DFT results

Q: What does DFT-PBEsol give for Hf5NbPd2 [I4/mmm]?
A: The density of states within about 0.4 eV of the Fermi energy is 0.832 states/eV per atom, the Hill shear modulus is 49.74 GPa, the Hill-averaged Young's modulus is 133.8 GPa, the ω$_{max}$(Γ) of the simulation cell is 196.3 cm-1, the polycrystalline Poisson's ratio ν (Hill average) is 0.345 and the longitudinal sound velocity v$_l$ (polycrystalline) is 3.998 km s⁻¹.

Task: estimate the r2SCAN-L result for GaInO$_8$W$_2$ [No. 44] (under 1.5 GPa).
Answer: density of states within about 0.4 eV of the Fermi energy 0.453 states/eV per atom

Task: estimate the DFT-r2SCAN result for PdRuSi [No. 129].
Answer: density of states within about 0.4 eV of the Fermi energy 0.888 states/eV per atom and ω$_{max}$(Γ) of the simulation cell 421.3 cm-1

Task: estimate the AM05 result for ruthenium (Ru) [No. 225].
Answer: density of states within about 0.4 eV of the Fermi energy 1.110 states/eV per atom

Q: What does DFT-PBEsol give for Co$_4$GeSi [No. 74] (at the lattice parameters of Pd$_4$SiGe)?
A: The density of states within about 0.4 eV of the Fermi energy is 1.285 states/eV per atom, the degree of spin polarisation around E$_F$ is -64.64 % and the maximum atom-resolved spin moment is 1.548 Bohr magnetons.

Q: What does DFT-PBEsol give for MoO$_3$Y [No. 62] (uniaxially strained by +2.4% along [001]) (remark: not the ground state)?
A: The density of states within about 0.4 eV of the Fermi energy is 0.508 states/eV per atom, the degree of spin polarisation around E$_F$ is 27.01 % and the maximum atom-resolved spin moment is 0.466 Bohr magnetons.

Q: What does rSCAN give for TaNbS2 [P-31m]?
A: The density of states within about 0.4 eV of the Fermi energy is 0.587 states/eV per atom.

Q: What does DFT-PBEsol give for CuPS [Pnma]?
A: The density of states within about 0.4 eV of the Fermi energy is 0.124 states/eV per atom.

Task: estimate the DFT-HSE06 result for MgSeTeY [No. 8].
Answer: density of states within about 0.4 eV of the Fermi energy 0.418 states/eV per atom

Task: estimate the DFT-PBEsol result for Co$_3$Ta [No. 69].
Answer: density of states within about 0.4 eV of the Fermi energy 1.209 states/eV per atom, degree of spin polarisation around E$_F$ -28.43 %, ω$_{max}$(Γ) of the simulation cell 257.9 cm-1 and maximum atom-resolved spin moment 0.907 Bohr magnetons

Task: estimate the DFT-PBEsol result for AgAuGe$_2$S$_4$Se$_2$ [No. 8].
Answer: density of states within about 0.4 eV of the Fermi energy 0.432 states/eV per atom

Task: estimate the DFT-r2SCAN result for Nb$_3$Te [No. 223].
Answer: density of states within about 0.4 eV of the Fermi energy 0.500 states/eV per atom